## rhombohedral FeRuSc$_{2}$Te$_{6}$ (space group R$\bar{3}$)
r2SCAN+rVV10 results
ρ$_{calc}$: 6.56 g cm⁻³
signed distance to the hull of all other phases (positive above): 180 meV per atom
cohesive energy per atom: 4.19 eV atom⁻¹
D(E$_{F}$): 0.46 per eV per atom

## monoclinic CdMoTe$_{2}$ (space group Cm)
r2SCAN+rVV10 results
mean atomic volume: 30.2 Å³/atom